DFT results

Crystal & Space group & Method & Remark & Net magnetic moment [μB/atom] \\
\hline
TiCu2Si2 & I4/mmm & r2SCAN+rVV10 & - & 0.00 \\
Cr$_{10}$Sr$_3$O$_{16}$ & Cmm2 & r2SCAN+U & the magnetic order is undecided & 0.00 \\
NaRb$_3$CsI$_3$ & Pm-3m & r2SCAN+rVV10 & - & 0.00 \\
strontium nickelate (SrNiO$_3$) & Pnma & r2SCAN meta-GGA & - & 0.00 \\